DFT results

PBEsol on HSE06 geometries gives As on N's site next to Be on Ga's site in wurtzite GaN (space group P63mc) (charge 0, spin 1/2, about Cs symmetry, nucleus: N with 1 Be at 1.73 Å and 3 Ga at 1.94 to 1.98 Å, 3.02 Å from the atom with the most spin) (remark: the sign means little, as η is near 1) a ¹⁴N quadrupole coupling constant e²qQ/h of -0.91 MHz.
r²SCAN on HSE06 geometries gives the magnesium–beryllium complex (MgAl–BeAl) in AlN (charge -1, spin 1/2, about Cs symmetry, nucleus: N with 4 Al at 1.88 to 1.90 Å, 2.92 Å from the atom with the most spin, mean of 2 alike) (remark: the sign means little, as η is near 1) a ¹⁴N quadrupole coupling constant e²qQ/h of 0.14 MHz.
r²SCAN on HSE06 geometries predicts that the hydrogen–boron complex (H_i–B_N) in h-BN (at the measured lattice, charge 0, spin 1/2, about Cs symmetry, nucleus: N with 3 B at 1.43 to 1.46 Å, 2.55 Å from the atom with the most spin, mean of 2 alike) has a ¹⁴N quadrupole coupling constant e²qQ/h of -0.53 MHz and a Voronoi atomic spin population ρ of 0.025 electrons.